Computed values

1. interstitial F in amorphous InGaZnO4 (cooled at 3 K/ps), at a site where it rests at charge -1 as a fluoride ion, with F bonded to Zn at 2.01 Å, In at 2.10 Å, Zn at 2.44 Å, Fermi level at the conduction band minimum, against ½F2: HSE06 (remark: a learned potential made the glass; not checked against measurements; one site in one model) formation energy in charge state -1 -3.12 eV
2. an isolated pair of neutral Li and K atoms, lowest electronic state found: scalar-relativistic r2SCAN highest occupied molecular orbital (HOMO) energy at r = 0.05 Å -2.99 eV, highest occupied molecular orbital (HOMO) energy at r = 0.07 Å -2.91 eV, highest occupied molecular orbital (HOMO) energy at r = 0.1 Å -3.26 eV, highest occupied molecular orbital (HOMO) energy at r = 0.125 Å -3.35 eV, highest occupied molecular orbital (HOMO) energy at r = 0.15 Å -2.93 eV, highest occupied molecular orbital (HOMO) energy at r = 0.2 Å -2.99 eV
3. CoAl (space group Pm-3m), slip by 1/2[1-11] on (110), under 2% compressive biaxial strain in the plane: PBEsol on r2SCAN geometries (remark: not checked against measurements) unstable stacking-fault energy, relaxed only along the normal 1423 mJ/m², γ-surface energy at the full slip vector, atoms relaxed only perpendicular to the slip plane 1291 mJ/m²
4. HCOOH* + F* → HCOO* + HF* on Mo(110) (10.7 F/nm² precoverage), in-plane cell area 1.12 nm²: optB88-vdW//rev-vdW-DF2 (remark: not checked against measurements; the layer rearranges into a higher form than its reference, and a lower one may exist; an adsorbed state may be short-lived; the layer has a lower arrangement that the search missed) reaction energy for separately adsorbed reactants and products 0.17 eV